Simulation summary

[PBE] Mg6ZnS7 in R-3m, #166, neutral sulfur on the magnesium site (site 3 of 3), 42-atom cell, from the pure elements: defect formation energy = 5.77 eV